Computed values

Within PET-OMat-S (machine-learned potential), L12 MnZn$_{3}$ (remark: not the ground state) is found to have a v$_{L}$ (polycrystal) of 5.730 km/s, a speed of sound (shear waves, polycrystal) of 2.993 km/s and a Debye temperature from elastic constants of 424.7 K.
TaSi$_{3}$Ge$_{4}$ (P$\bar{4}$3m) was studied in GGA-PBE, where its average DOS within approximately ±0.2 eV of the Fermi level equals 0.457 states/eV per atom, its shear modulus (VRH average) equals 25.59 GPa, its aggregate Young's modulus Y (VRH) equals 68.47 GPa, its C$_{11}$ equals 96.68 GPa, its C$_{12}$ equals 57.39 GPa and its C$_{44}$ equals 30.53 GPa.
the molybdenum iridium silicide MoIrSi (F$\bar{4}$3m) was studied in GGA-PBE, where its min. optical phonon freq. at Γ (imag. as negative) equals 237.5 1/cm.
Within LDA, the sodium scandium zinc phosphide NaScZn$_{4}$P$_{4}$ (P2/m) is found to have a V/N of 16.8 Å3/atom.
Within WC, Pb$_{2}$SbNbO$_{6}$ (P4/mmm) is found to have a formation energy per atom of -1.69 eV per atom.
MnHg intermetallic (P4/mmm) (in the PdHg lattice) was studied in PBEsol+SOC, where its average DOS within approximately ±0.2 eV of the Fermi level equals 0.937 states/eV per atom, its average electron speed at the Fermi level equals 3.726 10⁵ m/s and its maximum site-projected spin moment equals 3.626 Bohr magnetons. In the lab, unstrained MnHg (Pm-3m) shows an ordered moment of 3.7 μB (powder, for Mn, neutron diffraction).
Within HSE, the strontium tin oxide SrSnO$_{3}$ (Pm$\bar{3}$m) (in the SrTiO$_{3}$ lattice) is found to have a calculated energy band gap of 4.37 eV. As measured, unstrained SrSnO3 (Pnma) has a band gap of 4.0 eV (approximate value).
Within PET-OMat-S (machine-learned potential), ordered SbP$_{0.5}$As$_{1.5}$Ga (Pm) (remark: without LO-TO splitting) is found to have an ω$_{max}$(Γ) of 350 1/cm.
Within PBE+D3(BJ), the cesium rubidium iodide Cs$_{2}$RbI$_{3}$ (I4/mmm) (under uniaxial strain of +1.5% in the [001] direction) is found to have an E$_{strained}$ − E$_{unstrained}$ of 0.918 meV atom⁻¹ and a uniaxial stress σ (positive in tension) of 0.350 GPa.
Within PET-OMAD-S (machine-learned potential), NbP (P-6m2) (on the lattice of WP) is found to have a C$_{44}$ of 239.3 GPa, a Voigt-Reuss-Hill Poisson ratio ν$_{VRH}$ of 0.299, a v$_{L}$ (polycrystal) of 7.661 km/s, a speed of sound (shear waves, polycrystal) of 4.104 km/s and a Debye temperature from elastic constants of 563.0 K.
Within GGA-PBEsol, TiW$_{3}$Co$_{8}$ intermetallic (P$\bar{4}$m2) is found to have a total magnetic moment per atom of 0.21 μB per atom.
Sr$_{2}$NiTeO$_{6}$ (P4/mcc) was studied in GGA-PBE (remark: not the ground state), where its formation energy per atom equals -1.72 eV per atom.